According to AM05, B2 AlIr (#221) (at 2.5 GPa) has a N(E) within ~0.2 eV of E<sub>F</sub> of 0.260 states/eV per atom and a mean magnitude of the group velocity on the Fermi surface of 4.664 10⁵ m/s.
According to SevenNet-0 (machine-learned potential), AsFTl<sub>4</sub> (#166) (+3% uniaxial strain along [11-20]) has a volume of 29 Å^3/atom.